An O atom (bonded to 2 O) of intact adsorbed O3 on O-covered Ir(111) (0.25 ML, fcc sites, 2×2) (adsorbate coverage of 0.98 per nm²) was studied in PBEsol ΔSCF on r2SCAN+rVV10 geometries (remark: not checked against measurements; at best metastable, as a reacted form is lower), where its core-level O 1s binding-energy shift (relative to O bonded to 2 O in gaseous O3, after adding the adsorbate-free surface's work function) equals -8.71 eV.
An O atom (bonded to 2 Si at 1.64 to 1.65 Å with an angle of 127°; 6.1 Å into the amorphous SiO2 from the interface) in a stack of nitrided SiO2 on Si0.75Ge0.25(110) strained to Si was studied in PBEsol ΔSCF on HSE06 geometries (remark: atoms' shifts narrowly missed their lab check; one small model of the interface), where its core-level O 1s binding-energy shift (relative to the mean line inside the amorphous SiO2) equals 0.01 eV, its initial-state part of the O 1s shift (relative to the mean line inside the amorphous SiO2) equals 0.08 eV and its final-state (screening) part of the O 1s shift (relative to the mean line inside the amorphous SiO2) equals -0.07 eV.
An O atom (neighbours Zn at 1.99 Å (which has 4 O), Zn at 1.99 Å (4 O), Ga at 2.05 Å (5 O), In at 2.10 Å (5 O)) in amorphous phase of In-Ga-Zn-O with 5:1:3 cation stoichiometry (undefected host, quenched structure no. 3) was studied in LAK ΔSCF on r2SCAN geometries (remark: not checked against measurements; a learned potential made the glass), where its core-level O 1s binding-energy shift (relative to its element's mean in the defect-free film) equals -0.08 eV.
Within PBEsol ΔSCF on HSE06 geometries, an O atom (bonded to 3 Hf at 1.98 to 2.10 Å; 1.7 Å into the amorphous HfO2 from the SiO2/HfO2 interface nearest the channel's lower face) in a stack of HfO2/SiO2 on Si(001) (model 2) (remark: atoms' shifts narrowly missed their lab check; one small model of the interface; includes this model's interface dipole) is found to have a core-level O 1s binding-energy shift (relative to the mean line inside the amorphous SiO2 on the channel's upper face) of -1.78 eV, an initial-state part of the O 1s shift (relative to the mean line inside the amorphous SiO2 on the channel's upper face) of -0.75 eV and a final-state (screening) part of the O 1s shift (relative to the mean line inside the amorphous SiO2 on the channel's upper face) of -1.03 eV.